DFT results

## β-gallium(III) oxide, chlorine-on-oxygen substitution paired with a lithium-on-gallium substitution, charge +1, spin 1, on the Ga site with 4 O at a mean 1.84 Å and the O site with 3 Ga at a mean 1.91 Å, about Cs symmetry, nucleus: Ga with 6 O at 1.93 to 2.07 Å, 1.99 Å from the atom with the most spin, mean of 2 alike
r2SCAN on HSE06 geometries results
nuclear quadrupole coupling constant (NQCC) of gallium-69: 11.5 MHz
atomic spin population (Voronoi partitioning): -0.006 electrons

## wurtzite GaN [P63mc], Fe on Ga's site next to Li on Ga's site, charge 0, spin 5/2, about C1 symmetry, nucleus: Ga with 4 N at 1.93 to 1.96 Å, 3.2 Å from the atom with the most spin
r2SCAN on HSE06 geometries results
remark: the ground state is unsure; may be spin-contaminated
nuclear quadrupole coupling constant (NQCC) of gallium-69: 10.1 MHz
atomic spin population (Voronoi partitioning): 0.020 electrons